the aqueous cleavage of the Sn-O bond of Sn(OH)3-OSn(OH)3 (a cluster model of SnO2) by HF2⁻, 2 further explicit waters, etchant at 1 mol/L, a path on which the metal first binds the new group by LC-ωPBE-D3(BJ)/SMD//B3LYP-D4 (remark: this method missed its lab check; the change with temperature is unreliable; the metal has fewer neighbors than in many solids, so may react far more easily than its film; the metal may hold too few waters; ωB97M-V's barriers on metals are below measured ones; forms with a further bridge, which can be much lower, were left out) -> common logarithm of the transition-state theory (TST) rate per bond per second in 1 molar etchant at 80 °C 4.5
Zn/Al(111) (single adatom, B step, triangular microfacet) by r²SCAN+rVV10 -> first-neighbor distance to Al at the foot of the step 2.58 Å, magnitude of the Hirshfeld-partitioned spin moment at the step foot 0.00 μ_B
the aqueous conversion of [La(C2O4)2(H2O)4]⁻ (dodecahedral, singlet, ligand bound by 4 carboxyl O) to [La(C2O4)2(H2O)3]⁻ (pentagonal bipyramidal, singlet, ligand bound by 4 carboxyl O), balanced by liquid water; ligand, in any protonation state: oxalate by LC-ωPBE-D3(BJ)/SMD//B3LYP-D4 with no outer waters (remark: not checked against measurements) -> standard Gibbs energy change (ΔG°, 25 °C) -0.7 kJ/mol
a free-standing (001) film of 6 cation layers cut from monoclinic (P21/c) ZrO2, 2×1 cell, bare, doped with 1 Ta for Zr and 1 N for O per 54 Å² cell, dopants in the second cation layer by r²SCAN+rVV10 (remark: not checked against measurements) -> mean change on doping in the bond vectors of cation layer 1, counted from the face near the dopants 0.22 Å, mean change on doping in the bond vectors of cation layer 2, counted from the face near the dopants 0.25 Å, mean change on doping in the bond vectors of cation layer 3, counted from the face near the dopants 0.09 Å, mean change on doping in the bond vectors of cation layer 4, counted from the face near the dopants 0.03 Å, mean change on doping in the bond vectors of cation layer 5, counted from the face near the dopants 0.02 Å, mean change on doping in the bond vectors of cation layer 6, counted from the face near the dopants 0.01 Å
β-Ga$_2$O$_3$:I (C2/m) with [I] = 3.2×10²¹ cm⁻³ (5.56% of the O sites), supercell with periodic neutral dopants, site neighbouring 3 Ga with 1 at tetrahedral sites, lattice constants from r2SCAN for the undoped host, no spin-orbit by HSE06 on r²SCAN geometries (remark: not checked against measurements) -> scattering potential of the dopant for conduction electrons (product of cell volume and r.m.s. matrix element, wave vector change 0.87 Å⁻¹, 1.74 eV from the band edge) 86 eV Å³
CuAu-I ordered InGaAs2 (P-4m2), S on As's site next to a vacancy of Ga, an ordered alloy, in its lowest form at each charge by DFT-r2SCAN (remark: not checked against measurements) -> (−1/−2) defect level above the top of the valence band 0.21 eV, pressure dependence of the (-1/-2) level above E$_V$, d(E$_T$ − E$_V$)/dP -2 meV/GPa, linear pressure coefficient of E$_{CBM}$ − ε(-1/-2) 98 meV/GPa
a Ge dangling bond (backed by two Si and one Ge) near the interface of SiO2 on relaxed Si0.75Ge0.25(001), 0.9 Å into the Si0.75Ge0.25 from interface 1, total charge 0, reaction: Ge• + HCl → Ge-Cl + H by DFT-HSE06 (remark: one path at one site in one model; the released atom ends up bonded, not free; an end point may not be fully relaxed; more than one step, with one saddle converged; the path dips below its end; the products have a lower arrangement; not checked against measurements) -> E$_a$,rev 0.63 eV
bare rutile-phase GeO$_2$(110) slab, reaction Ge(HCOO)4* + 4 H* (on O) → Ge vacancy holding 4 H + Ge(HCOO)4(g) at a top Ge atom (originally bonded to 5 O), surface area of 1.43 nm² per cell by HSE06-D3(BJ)//r²SCAN+rVV10 (remark: not checked against measurements; a state may be metastable; sensitive to the slab's thickness) -> energy to desorb the etch product 2.63 eV
Sc/P co-doped tetragonal HfO$_2$ (P42/nmc) with 6.25% Sc and 6.25% P on the cation sites, zero stress, one Hf$_{28}$Sc$_2$P$_2$O$_{64}$ special quasirandom structure (SQS) by DFT-r2SCAN (remark: the same calculation in r2SCAN+rVV10 missed its lab check; the tetragonal cell is distorted, and is tetragonal only on average; the cell is held, and may deform if free; linear only in small fields) -> mean static dielectric constant at fixed strain 36.1, smallest principal static relative permittivity, strain-clamped 25.0, intermediate principal static κ at fixed strain 31.8, highest principal static k value at fixed strain 51.5
transition state of the gas-phase abstraction Ir(EtCp)(CO)2 + H → Ir(cyclo[C(CHCH3)CHCHCHCH])(CO)2 + H2, on the doublet surface by ωB97X-D3(BJ) -> interatomic distance R(C-H) of the cleaving bond 1.29 Å, Mayer bond order (MBO) of the C–H bond being broken 0.54, hydrogen–hydrogen separation in the developing bond 0.99 Å, Mayer BO (H-H, forming) 0.45
the aqueous cleavage of the Si-Si bond of SiF3-SiH2SiH3 (a cluster model of silicon) by OH⁻, 3 further explicit waters, etchant at 1 mol/L, associative path by r²SCAN-D4/SMD//B3LYP-D4 (remark: this method missed its lab check) -> ΔG‡ at 25 °C (maximum rise in G from the reactants or any prior minimum) 59.4 kJ/mol, common logarithm of the transition-state theory (TST) rate per bond per second in 1 molar etchant at 25 °C 2.4
HfB$_2$ (No. 191), migration of the chromium interstitial by optB86b-vdW on r²SCAN geometries (remark: not checked against measurements; may not be converged with the cell's size) -> transition-state solution energy of Cr, highest saddle, vs. elemental bulk Cr 11.30 eV
aqueous cleavage of the Ge-F bond of Ge(OH)3-F by F⁻, 1 M etchant, 3 more waters treated explicitly, associative channel by r²SCAN-D4/SMD//B3LYP-D4 (remark: this method missed its lab check) -> ΔG‡ at 25 °C (maximum rise in G from the reactants or any prior minimum) 31.0 kJ/mol, common logarithm of the transition-state theory (TST) rate per bond per second in 1 molar etchant at 25 °C 7.4
amorphous multicomponent oxide with In, Ga and Zn cations in a mole ratio of 1:3:6, 10 non-hydroxyl O atoms (those within 4 Å of the defect) at interstitial H (charge -1; as a hydroxyl; nearest metals Zn at 2.6 Å, Zn at 2.7 Å, Zn at 2.9 Å, Ga at 3.0 Å and In at 3.2 Å) by DFT-r2SCAN (remark: not checked against measurements; a learned potential made the glass; it may ionize in a larger cell; metals trap two of the electrons, and in HSE06 such forms are almost never as stable as charge +1; without the cell's charged background, about 0.2 eV higher per unit of positive charge) -> average initial-state O 1s core-level binding energy shift relative to the same atoms in the defect-free structure 0.06 eV
amorphous gallium-zinc oxide (1:1 Ga:Zn), H atom (of a hydroxyl; nearest O at 1.015 and 1.55 Å; its O has Zn at 2.01 Å (which has 3 O), Ga at 2.03 Å (4 O), Zn at 2.07 Å (4 O)) at interstitial H (charge -1; as a hydroxyl; nearest metals Zn at 2.4 Å, Zn at 2.5 Å, Ga at 2.6 Å, Zn at 2.7 Å and Ga at 2.9 Å) by LAK on r²SCAN geometries (remark: such values missed their lab check, which had only other elements; a learned potential made the glass; metals trap two of the electrons) -> NQCC C_Q for ²H 0.157 MHz, EFG tensor asymmetry 0.03
P substituting for Cu at the coincidence interface of Al-terminated θ-CuAl2(001) with N-terminated WC-type TaN(0001), one solute atom per 1.08 nm², matched at 3:15 surface cells, rotated by 15°, TaN strained by 0.1% and -3.7% by DFT-PBEsol (remark: the same calculation in r2SCAN missed its lab check; an idealized interface, with no sites tried inside the TaN; the conductor would break within itself first; the fracture surfaces are metastable) -> effect of solute on work of separation, per solute atom, Rice-Wang (positive = cohesion-enhancing, negative = embrittling), CuAl$_2$-side fracture surface carrying the solute -0.89 eV
Rh(chd)* + O* → Rh* + cyclo[CH(O)CHCH$_2$CH$_2$CHCH]* on Rh(100), chd: 1,3-cyclohexadiene by harmonic transition-state theory on RPBE//rev-vdW-DF2 (remark: the saddle is only one stage's, and another may be higher; a lower path, on which other bonds change too, may exist; the barrier may be too low, as DFT didn't follow the whole path; the barrier may be far too high, as the path may not begin at the reactant's lowest pose; DFT didn't follow the whole path) -> lg(k$_f$/s⁻¹) at 200 °C, site-normalised, unit coverages -3.0, lg(k$_f$/s⁻¹) at 300 °C, site-normalised, unit coverages -0.3, lg(k$_f$/s⁻¹) at 400 °C, site-normalised, unit coverages 1.5, log₁₀(k_−1/s⁻¹), reverse step, per site with θ = 1 for each reacting adsorbate, T = 300 °C 6.4
α-cristobalite SiO$_2$ cut along the (101) plane and hydroxylated to 4.9 Q³ Si–OH groups per nm², etch step (*CH2)(*O)2SiF + HF(g) + NH3(g) → (*CH2)(*O)SiF2 + *OH + NH3(g) (HF breaking the Si-O back bond, with NH3 as the proton's relay; CH2 in place of one of the site's O neighbours), simulation cell of 1.63 nm² by HSE06-D3(BJ)//r²SCAN+rVV10 with a ωB97M-V cluster correction (remark: r2SCAN+rVV10 missed its lab check on barriers; a better way to the gas may need less; a higher saddle may lie on the way; a proton is already shared or passed in the adsorbed state) -> overall energy barrier (largest increase from any state to a subsequent one, including desorption) 1.97 eV
rutile TiO2 (P42/mnm), Cr on Ti's site, net spin 0 μB at charge +2 and 1 μB at charge +1 by DD-r²SCAN (remark: a lower electronic state was found; depends on the cell's size; the host also self-traps holes; such barriers missed their lab check, and real ones can be far lower) -> hole capture barrier E$_b$ (classical, CCD, initial charge state q = +1) 0.09 eV, hole capture barrier from Marcus theory (initial charge state +1) 0.08 eV
ZrSiO$_4$ (No. 141), silicon-site aluminum paired with silicon-site phosphorus, charge +1, spin 1/2, about Cs symmetry, nucleus: Zr with 8 O at 2.12 to 2.34 Å, 2.34 Å from the atom with the most spin by r²SCAN on HSE06 geometries -> ⁹¹Zr quadrupole coupling constant C$_Q$ -17.3 MHz, atomic spin population (Voronoi partitioning) -0.011 electrons
bare Ir(111), C atom (in C4H10AlO; bonded to 3 H and C; one of 2 alike) of the adsorbed product of the step AlMe2(OiPr) → AlMe(OiPr)* + Me*, coverage 0.98 per nm² by RPBE ΔSCF on r²SCAN+rVV10 geometries (remark: not checked against measurements; the product may have lower forms) -> core-level C 1s binding-energy shift (relative to C bonded to 3 H and C in gaseous AlMe2(OiPr), after adding the adsorbate-free surface's work function) -0.66 eV
ZrHfO$_4$ (No. 7), oxygen-site fluorine paired with zirconium-site lanthanum, polar orthorhombic phase, Hf and Zr in alternate (001) planes, charge +1, spin 1/2, on the O site with 2 Hf and 1 Zr at a mean 2.11 Å, about C1 symmetry, nucleus: Hf with 7 O at 2.01 to 2.33 Å, 2.09 Å from the atom with the most spin by PBEsol on HSE06 geometries (remark: a lower, rearranged state exists; the isotropic part lacks core polarization) -> ¹⁷⁷Hf isotropic hyperfine parameter a$_{iso}$ -16.0 MHz, ¹⁷⁷Hf anisotropic hyperfine parameter b (A∥ = a + 2b) -0.79 MHz
monoclinic ZrO$_2$ (No. 14), oxygen-site fluorine paired with zirconium-site lanthanum, charge +1, spin 1/2, on the O site with 3 Zr at a mean 2.09 Å, about C1 symmetry, nucleus: O with 2 Zr at 2.06 to 2.12 Å, 1 O at 2.10 Å and 1 La at 2.36 Å, with the most spin by DD-PBE0 on HSE06 geometries (remark: a lower, rearranged state exists) -> isotropic ¹⁷O hyperfine constant A$_{iso}$ -53.7 MHz, ¹⁷O anisotropic HFCC A$_{aniso}$ (A∥ = A$_{iso}$ + 2A_aniso) -78.7 MHz, ¹⁷O C$_Q$ -7.93 MHz, atomic spin population (Voronoi partitioning) 0.478 electrons
Al$_2$MgO$_4$ spinel, aluminum-site cerium by DFT-HSE06 (remark: not checked against measurements) -> ZPL position for hole capture by a center of charge 0 3.83 eV, reorganization energy for hole capture by the q = 0 defect 1.23 eV, average vibrational quantum for hole capture by a center of charge 0 79 meV, lower bound on the Huang–Rhys factor S for hole capture in charge state 0 15.5, classical energy barrier for hole capture by multiphonon emission at charge 0 1.38 eV, PL peak position for radiative hole capture by the 0 charge state 2.60 eV
reaction chd* → cyclo[CH2CHCHCHCHCH]* + H* on Ru(0001) precovered with 1.3 cod per nm², 1.59 nm² cell, chd: 1,3-cyclohexadiene, cod: 1,5-cyclooctadiene by rev-vdW-DF2 (remark: this method missed its lab check on clean surfaces' barriers; the clean surface's cell may differ in width; the top lies below the separated reactants or products) -> ΔΔE_TS (covered − clean, each vs. gas phase) 0.40 eV
bare w-ZnO(10-10), O atom (in CH3O; bonded to C, and to 2 Zn of the surface) of the adsorbed product of the step MeOH → OMe* + H* (MeOH dissociates at a bond to H), adsorbate coverage of 0.75 per nm² by r²SCAN ΔSCF on r²SCAN+rVV10 geometries (remark: not checked against measurements; the product may have lower forms) -> O 1s BE shift from O bonded to H and C in methanol vapor -3.08 eV, initial-state part of the O 1s shift (relative to O bonded to H and C in gaseous MeOH) -0.16 eV, final-state (screening) part of the O 1s shift (relative to O bonded to H and C in gaseous MeOH) -2.92 eV
amorphous gallium-zinc oxide (1:2 Ga:Zn), Zn atom (bonded to 4 O; 3.10 Å from the defect) at an O vacancy holding two H (charge 0; as two H on metals; the missing O was bonded to 1 Ga and 3 Zn; nearest metals Ga at 1.8 Å, Zn at 2.1 Å, Zn at 2.2 Å, Zn at 3.1 Å and Zn at 3.2 Å) by LAK on r²SCAN geometries (remark: such values missed their lab check; a learned potential made the glass; includes a lasting rearrangement of the glass) -> ⁶⁷Zn quadrupolar coupling constant C_Q -33.0 MHz
a free-standing (011) film of 8 cation layers cut from polar orthorhombic (Pca21) HfO2, polar axis c, with 1 HF taken up on each face per 37 Å² cell by PBEsol on r²SCAN+rVV10 geometries (remark: not checked against measurements; includes the effect of the field from its faces' net charge; the bare film is only metastable; it may have no barrier to the lower form; only metastable) -> mean HF uptake energy per molecule, relative to the adsorbate-free film (negative if downhill) -2.439 eV
zinc-blende GaAs, arsenic-site carbon paired with arsenic-site tellurium, charge 0, Cs symmetry, local vibrational mode: the highest of 3, mainly a stretch of Ga-C by HSE06 at r²SCAN's lattice -> vibrational wavenumber in the harmonic approximation using a cell with 64 sites and a single k point 592 cm-1
MoN (Pnma), dissolved Sn, rich limits set by the pure elements or spontaneous vacancies, ignoring other compounds by PBEsol on r²SCAN geometries (remark: the same calculation in r2SCAN missed its lab check; the perfect host can distort, which makes this less sure; this route is in doubt) -> activation energy for Mo-vacancy-mediated diffusion at equilibrium under Mo-rich conditions, referenced to the most stable site 3.28 eV, N-rich equilibrium activation enthalpy of diffusion via V_Mo, with its most stable site as the zero of energy 2.21 eV
Al$_3$Ta (No. 139), D022 structure, uniaxial tension along [001] at a constant hydrostatic pressure of 8 GPa, all other stress components relaxed, stress and strain measured from the hydrostatic state by DFT-PBEsol -> true stress in tension at 15% strain 33.5 GPa
Nb$_4$N$_3$ (No. 139), nitrogen-site iron, energetically preferred site among the inequivalent ones by DFT-r2SCAN -> Bader charge on Fe -1.53 e, magnetic moment on the Fe atom 0 μ_B, relaxation volume 10.6 Å^3, closest Fe-Nb contact 2.28 Å